Calculated properties

Zr2SrBaO6 (No. 225) | DFT (PBE) (remark: doubtful: the cell and its end members may not have kept one structure) | enthalpy of mixing ΔH_mix from the Pm-3m end members BaZrO3 and SrZrO3: 3.132 meV per atom
Zr3Sr2BaO9 (No. 164) | MACE-MPA-0 (machine-learned potential) (remark: doubtful: the cell and its end members may not have kept one structure) | enthalpy of mixing ΔH_mix from the Pm-3m end members BaZrO3 and SrZrO3: 0.740 meV per atom